Simulation summary

We ran PBE0-D3(BJ)//ωB97X-D3(BJ) on the electron-impact fragmentation of Ge(GeH3)Cl3 gas into the cation Ge(GeH3)Cl2⁺ and the atomic anion Cl⁻ (remark: not checked against measurements) and found that its thermochemical threshold energy at 0 K is 7.79 eV.